Calculations on AlP(100) [F-43m] on CdS(110) [F-43m] with r2SCAN+rVV10 with HSE06 band edges yield a valence band offset (film relative to the substrate) of 0.53 eV and a conduction band offset (film relative to the substrate) of 0.69 eV.

Calculations on TeO2 on ZrNI with r2SCAN+rVV10 with HSE06 band edges yield a conduction band offset (top layer relative to the bottom layer) of 1.238 eV.

With r2SCAN+rVV10 with HSE06 band edges, we obtain for Ca3V2O8(11-2) [C2/m] on CaBr2(010) [Pnnm] a valence band offset (film relative to the substrate) of -1.35 eV and a conduction band offset (film relative to the substrate) of -2.24 eV.

With r2SCAN with HSE06 band edges, we obtain for the NiSi/Si(001) interface, with Cl segregation (remark: this method failed its lab check) a Schottky barrier height for electrons of 0.59 eV and a Schottky barrier height for holes of 0.53 eV.